SrZrTeO6 [P312], (0001) surface plane | r2SCAN meta-GGA | valence band maximum below the vacuum level: 5.23 eV
CuPt-ordered Ga0.5Al0.5As, (11-20) surface plane | r2SCAN meta-GGA | valence band maximum below the vacuum level: 5.39 eV
CaSeO4 [Pbcn], (001) surface | r2SCAN meta-GGA | valence band maximum below the vacuum level: 7.69 eV
BeSnP2 [I-42d], (100) surface | r2SCAN+rVV10 | valence band maximum below the vacuum level: 5.51 eV
Ca2Nb2O7 [Cmcm], (010) surface plane | r2SCAN meta-GGA | valence band maximum below the vacuum level: 5.93 eV
Rb3AlO3 [C2/m], (11-1) surface plane | r2SCAN meta-GGA | valence band maximum below the vacuum level: 2.71 eV
alpha-RbN3, (112) surface plane | r2SCAN meta-GGA | valence band maximum below the vacuum level: 4.79 eV
ZnPo [F-43m], (110) surface plane | r2SCAN+rVV10 | valence band maximum below the vacuum level: 4.88 eV
Sr3NiIrO6 [R-3c], (11-20) surface plane | r2SCAN meta-GGA | valence band maximum below the vacuum level: 2.25 eV
Y2FeCrO6 [P2_1/c], (21-1) surface plane | r2SCAN+U | valence band maximum below the vacuum level: 5.67 eV
LiCd2InTe4 [I-42m], (102) surface plane | r2SCAN+rVV10 | valence band maximum below the vacuum level: 5.58 eV
ordered BeTe0.75Se0.25 [I-42m], (102) surface plane | r2SCAN+rVV10 | valence band maximum below the vacuum level: 5.66 eV